First-principles data

With r2SCAN, we obtain for a (11$\bar{2}$0) slab of Co1 Pd3 [R$\bar{3}$m, No. 166] (d$_{slab}$ = 4.0 Å) a total magnetic moment per atom of 0.83 Bohr magnetons per atom. Calculations on a (010) slab of Ba2 O2 Ru1 Se2 [C2/m, No. 12] (d$_{slab}$ = 10.0 Å) with r2SCAN yield a total magnetic moment per atom of 0.29 Bohr magnetons per atom. Calculations on a (110) slab of Fe4 Ni3 Pd2 Pt1 [P4mm, No. 99] (d$_{slab}$ = 5.5 Å) with HSE06 yield a total magnetic moment per atom of 1.67 Bohr magnetons per atom. With vdW-DF2, we obtain for a sheet of Tl2ReBr6 [C2/m] (1 layer) (remark: not the ground state) a total magnetic moment per atom of 0.33 Bohr magnetons per atom.